1. Ba4Hf3TiO12 [Amm2, orthorhombic]: r2SCAN meta-GGA volume 14.1 Å³ per atom
2. Ta3RhFe2Al3 [P-62m, hexagonal]: LDA+SOC (remark: doubtful: the average over energy may be far from the value at the Fermi level itself, and can even change the other way) density of states within about 0.2 eV of the Fermi level 0.678 states/eV per atom
3. Bi2Sb2S3 [R-3m, rhombohedral]: rev-vdW-DF2 lattice constant a 4.143 Å, lattice constant c 38.67 Å, density 6.565 g/cm³, mean distance to the nearest neighbour 2.839 Å
4. InSO3H [P-1, triclinic]: DFT (PBEsol) median energy of the optical transitions 7.319 eV
5. VGa12 [Im-3, cubic]: DFT-LDA density of states within about 0.4 eV of the Fermi level 0.472 states/eV per atom, spin polarisation near the Fermi level -1.65 %, largest spin moment on one atom 0.171 μB
6. SnGe3C6 [I-4m2, tetragonal]: GFN1-xTB (tight binding) shear modulus (Hill average) 114.6 GPa, Young's modulus (Hill average) 287.0 GPa, elastic constant C11 366.7 GPa, elastic constant C12 69.73 GPa, elastic constant C13 133.7 GPa
7. Sn3Si5C6Ge2 [P3m1]: vdW-DF-cx (remark: doubtful: it includes the strain energy of another functional's geometry) formation energy 0.38 eV per atom
8. Ru2Al3 [I4/mmm, tetragonal], at 7.5 GPa: HSE03 density of states within about 0.2 eV of the Fermi level 0.194 states/eV per atom